Calculated properties

When Pt5Al (P-62m) is calculated with r²SCAN+D3(BJ), the density of states within about 0.2 eV of the Fermi level is 0.865 states/eV per atom.

When CaRuRhP2 (I-4m2) is calculated with LAK, the density of states within about 0.2 eV of the Fermi level is 0.374 states/eV per atom.

When ordered Zr0.25Hf0.75C (Cmmm) (with the lattice vectors of ZrTa3C4) is calculated with LDA, the density of states within about 0.2 eV of the Fermi level is 0.139 states/eV per atom.

When B11 TiAu is calculated with HSE06, the density of states within about 0.2 eV of the Fermi level is 0.386 states/eV per atom and the mean Fermi velocity is 5.358 10⁵ m/s.

We ran WC on Cu5In (P-62m) and found that its density of states within about 0.2 eV of the Fermi level is 0.296 states/eV per atom.

We ran r²SCAN+SOC on Zr3In3Al2 (P-62m) and found that its density of states within about 0.2 eV of the Fermi level is 0.559 states/eV per atom.

When LaPt4Zn (P-6m2) is calculated with optB88-vdW, the density of states within about 0.2 eV of the Fermi level is 0.657 states/eV per atom.

We ran r²SCAN+SOC on MoCo (P4/mmm) (with the lattice vectors of MoIr) and found that its density of states within about 0.2 eV of the Fermi level is 1.026 states/eV per atom, its largest spin moment on one atom is 1.763 μB and its largest orbital moment on one atom, in size is 0.102 μB.

When ordered Ta0.5Nb1.5Ni (Amm2) (-2.4% (100) biaxial strain) is calculated with HISS, the density of states within about 0.2 eV of the Fermi level is 0.607 states/eV per atom, the energy relative to the unstrained cell is 8.982 meV/atom and the mean in-plane stress, positive in tension is -3.227 GPa.

We ran BEEF-vdW on HfZr2Pt3Sn3 (Amm2) and found that its density of states within about 0.2 eV of the Fermi level is 0.563 states/eV per atom.

We ran r²SCAN+D3(BJ) on Sn3Si2 (Imm2) (+0.5% uniaxial strain along [010]) and found that its density of states within about 0.2 eV of the Fermi level is 0.038 states/eV per atom.

When Sc4Se3S (Pm-3m) is calculated with PBEsol (remark: doubtful: the k-mesh, or the interpolation on it, may be too coarse), the density of states within about 0.2 eV of the Fermi level is 0.558 states/eV per atom.

We ran OFR2 on Ti4CSb2P (P-3m1) and found that its density of states within about 0.2 eV of the Fermi level is 0.660 states/eV per atom.

We ran PBEsol on Sc2Pt3Al (R-3m) and found that its density of states within about 0.2 eV of the Fermi level is 0.515 states/eV per atom, its Drude plasma energy (mean over directions) is 4.418 eV, its Drude plasma energy (in the basal plane) is 3.297 eV, its Drude plasma energy (along c) is 6.068 eV, its resistivity times mean free path, ρλ (mean over directions) is 13.20 10⁻¹⁶ Ω m² and its resistivity times mean free path, ρλ (in the basal plane) is 23.36 10⁻¹⁶ Ω m².

We ran OFR2 on Pt2Mo-type VNi2 (Immm) (+1.6% biaxial strain in the (010) plane, other dimensions held) and found that its density of states within about 0.2 eV of the Fermi level is 0.899 states/eV per atom and its mean Fermi velocity is 3.291 10⁵ m/s.

When CsCl-type TlY (Pm-3m) is calculated with LDA, the density of states within about 0.2 eV of the Fermi level is 0.675 states/eV per atom and the mean Fermi velocity is 3.523 10⁵ m/s.

When HfZrTiSe6 (P312) (under 1 GPa) is calculated with vdW-DF-cx, the density of states within about 0.2 eV of the Fermi level is 0.206 states/eV per atom.

When Hf2CO (P4/nmm) is calculated with LAK (remark: doubtful: it relaxed to a cell whose proportions differ from the given one's by over 8%), the density of states within about 0.2 eV of the Fermi level is 0.157 states/eV per atom.

When BeAg2SnTe4 (I-42m) is calculated with r²SCAN+rVV10, the density of states within about 0.2 eV of the Fermi level is 0.102 states/eV per atom.

When SrFeCoSi2 (I-4m2) (+2.25% (001) biaxial strain) is calculated with rSCAN, the density of states within about 0.2 eV of the Fermi level is 0.524 states/eV per atom.

When HfNiP (P-6m2) (+1.2% biaxial strain in the (0001) plane) is calculated with r²SCAN+SOC, the density of states within about 0.2 eV of the Fermi level is 0.528 states/eV per atom, the mean Fermi velocity is 4.288 10⁵ m/s, the energy relative to the unstrained cell is 5.269 meV/atom and the mean in-plane stress, positive in tension is 4.757 GPa.

We ran LDA on ordered W0.5Mo0.5Ru (Pmmm) and found that its density of states within about 0.2 eV of the Fermi level is 1.025 states/eV per atom and its mean Fermi velocity is 4.935 10⁵ m/s.

We ran LAK on Pd5Al (P4/mmm) and found that its density of states within about 0.2 eV of the Fermi level is 1.096 states/eV per atom.

When Ta3Al2Si4 (C2) is calculated with PBEsol, the density of states within about 0.2 eV of the Fermi level is 0.198 states/eV per atom, the shear modulus (Hill average) is 128.8 GPa, the Young's modulus (Hill average) is 311.0 GPa, the Poisson's ratio (Hill average) is 0.207, the longitudinal speed of sound in a polycrystal is 6.309 km/s and the transverse speed of sound in a polycrystal is 3.833 km/s.